Simulation summary

r2SCAN predicts that an O atom (bonded to 2 Ga and 1 Zn; 3.17 Å from the defect) at interstitial H (charge -1; as H on metal; nearest metals In at 1.8 Å, Zn at 2.2 Å, Zn at 2.9 Å, Zn at 2.9 Å and Ga at 3.1 Å) in amorphous 1:3:2 indium-gallium-zinc oxide (remark: not checked against measurements; a learned potential made the glass; usually not the lowest form at this charge; includes a lasting rearrangement of the glass; without the cell's charged background, about 0.2 eV higher per unit of positive charge; with the core hole its sign may differ) has an O 1s XPS binding energy shift (initial-state approximation) referenced to the mean of all O sites in the defect-free film of 0.24 eV and an O 1s binding energy shift in the initial-state approximation, relative to the same atom without the defect of 0.22 eV.

r2SCAN predicts that an O atom (bonded to 2 In and 1 Ga; 3.33 Å from the defect) at an O vacancy holding one H (charge +1; as H on metal; the missing O was bonded to 1 In, 1 Ga and 2 Zn; nearest metals Ga at 1.9 Å, Zn at 2.0 Å, In at 2.3 Å, Zn at 2.6 Å and Ga at 3.5 Å) in InGaZnO₄ in a low-density amorphous state at 5.53 g/cm³ (remark: not checked against measurements; a learned potential made the glass; without the cell's charged background, about 0.2 eV higher per unit of positive charge; with the core hole its sign may differ) has an O 1s XPS binding energy shift (initial-state approximation) referenced to the mean of all O sites in the defect-free film of 0.03 eV and an O 1s binding energy shift in the initial-state approximation, relative to the same atom without the defect of 0.06 eV.

r2SCAN gives an O atom (bonded to 3 In and 1 Zn; 2.54 Å from the defect) at an O vacancy holding two H (charge 0; as two H on metals; the missing O was bonded to 2 In and 2 Zn; nearest metals In at 2.2 Å, In at 2.2 Å, Zn at 2.6 Å, Zn at 3.1 Å and In at 3.7 Å) in amorphous 2:1:2 indium-gallium-zinc oxide (remark: not checked against measurements; a learned potential made the glass; with the core hole its sign may differ) an O 1s XPS binding energy shift (initial-state approximation) referenced to the mean of all O sites in the defect-free film of 0.14 eV and an O 1s binding energy shift in the initial-state approximation, relative to the same atom without the defect of 0.04 eV.

r2SCAN predicts that an O atom (bonded to 3 In; 2.82 Å from the defect) at an O vacancy holding two H (charge +2; as one H on metal and a hydroxyl; the missing O was bonded to 3 Ga; nearest metals Ga at 1.8 Å, Ga at 2.4 Å, Ga at 2.8 Å, Ga at 2.9 Å and Ga at 3.1 Å) in amorphous In-Ga-Zn oxide (In:Ga:Zn = 1:4:1) (remark: not checked against measurements; a learned potential made the glass; without the cell's charged background, about 0.2 eV higher per unit of positive charge; with the core hole its sign may differ) has an O 1s XPS binding energy shift (initial-state approximation) referenced to the mean of all O sites in the defect-free film of -0.38 eV and an O 1s binding energy shift in the initial-state approximation, relative to the same atom without the defect of -0.06 eV.